Computed values

Compound, Space group, Theory, Remark, Volume per atom [Å3/atom]
intermetallic Sr4CoAu, "P4/mmm, No. 123", HSE06, doubtful, 39.9